Relaxed structures from a DFT study of these cases:
- a single Rh adatom on TiN(111), with a full layer of NH in the places of the next N
- a 2-atom Rh cluster on TiN(111), with a full layer of NH in the places of the next N
- a 3-atom Rh cluster on TiN(111), with a full layer of NH in the places of the next N
- a 4-atom Rh cluster on TiN(111), with a full layer of NH in the places of the next N
- a 5-atom Rh cluster on TiN(111), with a full layer of NH in the places of the next N
- a 6-atom Rh cluster on TiN(111), with a full layer of NH in the places of the next N

They can include metastable forms and reference structures, such as a clean host or a free molecule. Learned potentials proposed many of the starting structures, and made any amorphous part.

A slab (H12N48O12Rh3Ti48), relaxed in r2SCAN+rVV10 with the first 48 atoms held:
123
Lattice="10.3475 0 0 -5.1737 8.9612 0 0 0 28.9" pbc="T T F"
O 1.725 0 2
O 6.898 0 2
O -0.862 1.494 2
O 4.311 1.494 2
O 1.725 2.987 2
O 6.898 2.987 2
O -0.862 4.481 2
O 4.311 4.481 2
O -3.449 5.974 2
O 1.725 5.974 2
O -0.862 7.468 2
O 4.311 7.468 2
Ti 3.449 0 2.95
Ti 8.623 0 2.95
Ti 0.862 1.494 2.95
Ti 6.036 1.494 2.95
Ti -1.725 2.987 2.95
Ti 3.449 2.987 2.95
Ti 0.862 4.481 2.95
Ti 6.036 4.481 2.95
Ti -1.725 5.974 2.95
Ti 3.449 5.974 2.95
Ti -4.312 7.468 2.95
Ti 0.862 7.468 2.95
N 0 0 4.17
N 5.174 0 4.17
N 2.587 1.494 4.17
N 7.761 1.494 4.17
N 0 2.987 4.17
N 5.174 2.987 4.17
N -2.587 4.481 4.17
N 2.587 4.481 4.17
N 0 5.974 4.17
N 5.174 5.974 4.17
N -2.587 7.468 4.17
N 2.587 7.468 4.17
Ti 1.725 0 5.389
Ti 6.898 0 5.389
Ti -0.862 1.494 5.389
Ti 4.311 1.494 5.389
Ti 1.725 2.987 5.389
Ti 6.898 2.987 5.389
Ti -0.862 4.481 5.389
Ti 4.311 4.481 5.389
Ti -3.449 5.974 5.389
Ti 1.725 5.974 5.389
Ti -0.862 7.468 5.389
Ti 4.311 7.468 5.389
N 3.449 0 6.609
N 0.856 1.483 6.611
N 6.03 1.505 6.611
N -1.724 2.987 6.609
N 3.445 2.989 6.607
N 0.866 4.478 6.607
N 6.037 4.485 6.607
N -1.712 5.974 6.611
N 3.449 5.974 6.616
N 0.866 7.471 6.607
N 6.037 7.463 6.607
N 3.445 8.96 6.607
Ti 2.591 1.501 7.813
Ti 7.766 1.487 7.813
Ti 0.004 2.995 7.813
Ti 2.573 4.457 7.832
Ti 7.752 4.48 7.813
Ti 5.202 5.974 7.832
Ti -2.595 7.469 7.813
Ti 2.573 7.492 7.832
Ti 0.003 8.954 7.813
Ti 5.156 3.018 7.852
Ti 0.035 5.974 7.852
Ti 5.156 8.931 7.852
N 4.285 1.522 9.04
N 9.459 1.465 9.04
N 6.887 3.024 9.04
N -0.825 4.472 9.04
N 4.313 4.477 9.033
N 1.72 5.974 9.033
N -0.825 7.476 9.04
N 4.314 7.472 9.033
N -3.461 8.924 9.04
N 6.887 0.019 9.075
N 1.714 2.968 9.076
N -3.427 5.974 9.075
Ti 3.449 5.974 10.064
Ti 3.45 0 10.235
Ti 0.837 1.45 10.215
Ti 6.011 1.537 10.215
Ti -1.725 2.987 10.235
Ti -1.674 5.974 10.215
Ti 8.564 0.017 10.358
Ti 3.39 2.97 10.359
Ti 0.877 4.421 10.359
Ti 6.08 4.524 10.359
Ti -4.267 7.425 10.358
Ti 0.878 7.527 10.359
N 5.118 0.061 11.328
N 2.562 1.415 11.328
N 7.735 1.572 11.328
N -0.056 2.926 11.328
N -2.506 4.463 11.328
N -2.506 7.485 11.328
N 0.019 0.034 11.467
N 5.193 2.954 11.467
N -0.039 5.974 11.467
N 2.302 3.987 11.936
N 5.744 5.974 11.936
N 2.302 7.961 11.936
Rh 4.206 4.663 12.097
Rh 1.935 5.974 12.097
Rh 4.206 7.285 12.097
H 5.079 0.065 12.341
H 0.291 0.504 12.328
H 2.581 1.379 12.341
H 7.755 1.609 12.341
H 5.466 2.484 12.328
H -0.096 2.925 12.341
H -2.483 4.431 12.341
H -0.582 5.975 12.329
H -2.485 7.52 12.341
H 1.934 3.351 12.639
H 6.479 5.974 12.638
H 1.935 8.598 12.638

A slab (H12N48O12Rh4Ti48), relaxed in r2SCAN+rVV10 with the first 48 atoms held:
124
Lattice="10.3475 0 0 -5.1737 8.9612 0 0 0 28.9" pbc="T T F"
O 1.725 0 2
O 6.898 0 2
O -0.862 1.494 2
O 4.311 1.494 2
O 1.725 2.987 2
O 6.898 2.987 2
O -0.862 4.481 2
O 4.311 4.481 2
O -3.449 5.974 2
O 1.725 5.974 2
O -0.862 7.468 2
O 4.311 7.468 2
Ti 3.449 0 2.95
Ti 8.623 0 2.95
Ti 0.862 1.494 2.95
Ti 6.036 1.494 2.95
Ti -1.725 2.987 2.95
Ti 3.449 2.987 2.95
Ti 0.862 4.481 2.95
Ti 6.036 4.481 2.95
Ti -1.725 5.974 2.95
Ti 3.449 5.974 2.95
Ti -4.312 7.468 2.95
Ti 0.862 7.468 2.95
N 0 0 4.17
N 5.174 0 4.17
N 2.587 1.494 4.17
N 7.761 1.494 4.17
N 0 2.987 4.17
N 5.174 2.987 4.17
N -2.587 4.481 4.17
N 2.587 4.481 4.17
N 0 5.974 4.17
N 5.174 5.974 4.17
N -2.587 7.468 4.17
N 2.587 7.468 4.17
Ti 1.725 0 5.389
Ti 6.898 0 5.389
Ti -0.862 1.494 5.389
Ti 4.311 1.494 5.389
Ti 1.725 2.987 5.389
Ti 6.898 2.987 5.389
Ti -0.862 4.481 5.389
Ti 4.311 4.481 5.389
Ti -3.449 5.974 5.389
Ti 1.725 5.974 5.389
Ti -0.862 7.468 5.389
Ti 4.311 7.468 5.389
N 0.852 1.48 6.601
N 6.031 1.5 6.609
N 3.449 2.989 6.598
N 8.62 2.989 6.61
N 0.864 4.48 6.614
N 6.049 4.49 6.613
N -1.71 5.977 6.618
N 3.45 5.976 6.613
N -4.307 7.462 6.605
N 0.86 7.464 6.617
N -1.724 8.957 6.606
N 3.435 8.955 6.609
Ti 2.587 1.503 7.79
Ti 7.763 1.494 7.811
Ti -0.005 2.976 7.802
Ti 5.162 3.013 7.83
Ti -2.57 4.487 7.843
Ti 2.596 4.462 7.811
Ti 5.195 5.978 7.822
Ti -2.597 7.469 7.825
Ti 5.15 8.934 7.836
Ti 0.001 8.951 7.821
Ti 0.021 5.965 7.895
Ti 2.561 7.48 7.851
N 4.285 1.538 9.02
N 9.44 1.461 9.042
N 1.724 2.947 9.039
N 6.908 3.034 9.042
N 4.338 4.48 9.028
N 4.304 7.467 9.025
N -3.473 8.931 9.027
N 6.875 0.021 9.076
N -0.83 4.471 9.054
N -3.392 5.982 9.091
N 1.718 5.963 9.05
N -0.845 7.474 9.076
Ti 3.439 5.962 10.066
Ti 3.437 0.042 10.213
Ti 0.832 1.42 10.186
Ti 6.021 1.56 10.204
Ti 0.947 4.372 10.229
Ti 8.543 0.005 10.348
Ti -1.693 2.974 10.287
Ti 3.402 2.972 10.326
Ti 6.066 4.538 10.305
Ti -1.682 6.07 10.344
Ti 6.044 7.416 10.325
Ti 0.838 7.557 10.382
N 5.111 0.17 11.3
N 2.548 1.434 11.319
N 7.718 1.558 11.338
N -2.57 7.56 11.336
N -0.067 2.805 11.444
N 0.003 -0.001 11.46
N 5.183 2.99 11.459
N -2.523 4.416 11.459
N 2.294 4.007 11.926
N 5.722 5.991 11.928
N -0.156 6.63 12.037
N 2.262 7.924 11.955
Rh -0.563 4.74 12.081
Rh 4.168 4.69 12.083
Rh 4.159 7.258 12.081
Rh 1.756 5.943 12.179
H 5.054 0.223 12.311
H 0.33 0.374 12.348
H 2.581 1.395 12.333
H 0.136 2.346 12.328
H 5.44 2.512 12.32
H 7.321 4.265 12.33
H -2.593 7.621 12.348
H 7.758 1.588 12.352
H 1.969 3.343 12.621
H 6.458 6.024 12.63
H 1.923 8.566 12.668
H -0.448 7.272 12.773

A slab (H12N48O12Rh5Ti48, net moment 1.5 μB), relaxed in r2SCAN+rVV10 with the first 48 atoms held:
125
Lattice="10.3475 0 0 -5.1737 8.9612 0 0 0 28.9" pbc="T T F"
O 1.725 0 2
O 6.898 0 2
O -0.862 1.494 2
O 4.311 1.494 2
O 1.725 2.987 2
O 6.898 2.987 2
O -0.862 4.481 2
O 4.311 4.481 2
O -3.449 5.974 2
O 1.725 5.974 2
O -0.862 7.468 2
O 4.311 7.468 2
Ti 3.449 0 2.95
Ti 8.623 0 2.95
Ti 0.862 1.494 2.95
Ti 6.036 1.494 2.95
Ti -1.725 2.987 2.95
Ti 3.449 2.987 2.95
Ti 0.862 4.481 2.95
Ti 6.036 4.481 2.95
Ti -1.725 5.974 2.95
Ti 3.449 5.974 2.95
Ti -4.312 7.468 2.95
Ti 0.862 7.468 2.95
N 0 0 4.17
N 5.174 0 4.17
N 2.587 1.494 4.17
N 7.761 1.494 4.17
N 0 2.987 4.17
N 5.174 2.987 4.17
N -2.587 4.481 4.17
N 2.587 4.481 4.17
N 0 5.974 4.17
N 5.174 5.974 4.17
N -2.587 7.468 4.17
N 2.587 7.468 4.17
Ti 1.725 0 5.389
Ti 6.898 0 5.389
Ti -0.862 1.494 5.389
Ti 4.311 1.494 5.389
Ti 1.725 2.987 5.389
Ti 6.898 2.987 5.389
Ti -0.862 4.481 5.389
Ti 4.311 4.481 5.389
Ti -3.449 5.974 5.389
Ti 1.725 5.974 5.389
Ti -0.862 7.468 5.389
Ti 4.311 7.468 5.389
N 3.448 0.001 6.616
N 0.858 1.479 6.616
N 6.04 1.499 6.615
N 3.45 2.985 6.612
N 8.624 2.98 6.614
N 0.851 4.48 6.6
N 6.042 4.48 6.612
N -1.724 5.981 6.614
N 3.45 5.976 6.612
N -4.307 7.461 6.615
N 0.858 7.481 6.616
N 3.448 8.96 6.616
Ti 2.577 1.48 7.82
Ti 7.759 1.48 7.828
Ti 0.015 2.977 7.821
Ti 5.198 2.99 7.846
Ti -2.583 4.48 7.825
Ti 2.546 4.479 7.796
Ti 0.014 5.983 7.821
Ti 5.197 5.97 7.846
Ti -2.588 7.48 7.828
Ti 2.577 7.479 7.82
Ti 5.165 0.027 7.857
Ti 5.164 8.932 7.857
N 4.318 1.498 9.04
N 1.702 2.973 9.048
N -0.818 4.48 9.022
N 4.313 4.48 9.009
N 1.702 5.987 9.047
N 4.318 7.462 9.04
N 6.875 0.035 9.086
N 9.497 1.444 9.057
N 6.913 2.997 9.081
N -3.435 5.962 9.081
N -0.85 7.516 9.057
N -3.472 8.924 9.086
Ti 3.426 3.029 10.088
Ti 3.427 5.931 10.089
Ti -1.691 2.964 10.201
Ti -1.691 5.995 10.201
Ti 3.396 0.044 10.309
Ti 0.86 1.452 10.289
Ti 0.811 4.479 10.298
Ti 0.86 7.507 10.289
Ti 3.395 8.915 10.308
Ti 6.066 1.576 10.371
Ti 6.142 4.479 10.39
Ti 6.066 7.384 10.371
N 7.83 1.509 11.341
N -2.429 4.48 11.308
N 2.671 4.48 11.277
N -2.517 7.45 11.341
N 5.102 0.043 11.479
N -0.065 2.955 11.474
N -0.065 6.004 11.474
N 5.102 8.916 11.478
N 2.316 1.108 11.892
N 2.316 7.852 11.893
N 5.777 3.015 11.996
N 5.777 5.944 11.996
Rh 4.197 1.783 12.126
Rh 4.198 7.176 12.127
Rh 4.396 4.48 12.232
H 0.051 0.465 12.35
H -0.633 3.019 12.317
H -2.385 4.48 12.323
H -0.632 5.939 12.318
H 7.894 1.513 12.355
Rh 1.843 3.051 12.35
Rh 1.844 5.909 12.35
H -2.455 7.446 12.355
H 0.051 8.494 12.351
H 1.966 0.462 12.601
H 1.966 8.499 12.601
H 6.508 2.994 12.704
H 6.507 5.965 12.704
H 1.432 4.48 13.321

A slab (H12N48O12Rh6Ti48), relaxed in r2SCAN+rVV10 with the first 48 atoms held:
126
Lattice="10.3475 0 0 -5.1737 8.9612 0 0 0 28.9" pbc="T T F"
O 1.725 0 2
O 6.898 0 2
O -0.862 1.494 2
O 4.311 1.494 2
O 1.725 2.987 2
O 6.898 2.987 2
O -0.862 4.481 2
O 4.311 4.481 2
O -3.449 5.974 2
O 1.725 5.974 2
O -0.862 7.468 2
O 4.311 7.468 2
Ti 3.449 0 2.95
Ti 8.623 0 2.95
Ti 0.862 1.494 2.95
Ti 6.036 1.494 2.95
Ti -1.725 2.987 2.95
Ti 3.449 2.987 2.95
Ti 0.862 4.481 2.95
Ti 6.036 4.481 2.95
Ti -1.725 5.974 2.95
Ti 3.449 5.974 2.95
Ti -4.312 7.468 2.95
Ti 0.862 7.468 2.95
N 0 0 4.17
N 5.174 0 4.17
N 2.587 1.494 4.17
N 7.761 1.494 4.17
N 0 2.987 4.17
N 5.174 2.987 4.17
N -2.587 4.481 4.17
N 2.587 4.481 4.17
N 0 5.974 4.17
N 5.174 5.974 4.17
N -2.587 7.468 4.17
N 2.587 7.468 4.17
Ti 1.725 0 5.389
Ti 6.898 0 5.389
Ti -0.862 1.494 5.389
Ti 4.311 1.494 5.389
Ti 1.725 2.987 5.389
Ti 6.898 2.987 5.389
Ti -0.862 4.481 5.389
Ti 4.311 4.481 5.389
Ti -3.449 5.974 5.389
Ti 1.725 5.974 5.389
Ti -0.862 7.468 5.389
Ti 4.311 7.468 5.389
N 3.439 0.015 6.62
N 0.855 1.492 6.622
N 6.029 1.496 6.622
N 3.455 2.991 6.621
N 8.612 2.972 6.619
N 0.867 4.475 6.605
N 6.037 4.473 6.624
N -1.735 5.974 6.606
N 3.47 5.974 6.62
N -4.311 7.475 6.624
N 0.867 7.474 6.605
N 3.455 8.958 6.621
Ti 5.155 0.006 7.824
Ti 10.346 0 7.841
Ti -0.019 2.981 7.824
Ti 5.173 2.987 7.841
Ti 2.602 4.488 7.825
Ti 7.762 4.465 7.829
Ti -0.005 5.974 7.769
Ti -2.586 7.483 7.829
Ti 2.602 7.46 7.824
Ti 2.572 1.517 7.862
Ti 7.746 1.47 7.862
Ti 5.204 5.974 7.879
N 1.721 3.003 9.034
N -0.877 4.463 9.017
N -3.429 5.974 9.049
N 1.751 5.974 9.015
N -0.878 7.485 9.016
N 1.721 8.945 9.033
N 1.71 0.06 9.084
N 4.268 1.528 9.087
N 9.442 1.459 9.087
N 6.884 2.928 9.084
N 4.368 4.499 9.091
N 4.368 7.449 9.091
Ti 0.836 4.527 10.083
Ti -1.672 5.974 10.098
Ti 0.836 7.422 10.083
Ti 3.404 0.065 10.304
Ti 5.935 1.42 10.322
Ti 0.761 1.568 10.322
Ti 8.577 2.922 10.304
Ti 3.46 3.108 10.331
Ti 6.143 4.411 10.325
Ti 3.554 5.974 10.325
Ti -4.204 7.538 10.326
Ti 3.46 8.841 10.331
N 0.002 0.018 11.349
N 5.176 2.969 11.349
N 0.041 5.975 11.378
N 7.674 1.333 11.464
N 2.5 1.654 11.464
N 5.366 5.974 11.463
N 4.865 0.411 11.94
N -0.309 2.576 11.939
N 7.506 3.968 11.974
N 3.157 4.52 11.993
N 3.157 7.429 11.992
N -2.842 7.98 11.975
Rh 1.541 3.34 12.123
Rh 1.541 8.609 12.123
Rh -3.081 5.974 12.184
Rh 1.78 5.974 12.206
H 7.927 1.754 12.35
Rh -0.904 4.476 12.262
H 4.864 5.974 12.344
Rh -0.904 7.473 12.263
H 0.001 0.026 12.364
H 2.753 1.233 12.35
H 5.174 2.962 12.364
H 4.567 1.043 12.685
H -0.606 1.944 12.684
H 7.087 3.384 12.696
H 3.852 4.434 12.734
H 3.852 7.514 12.734
H -3.261 8.564 12.697
H -1.571 5.974 13.247
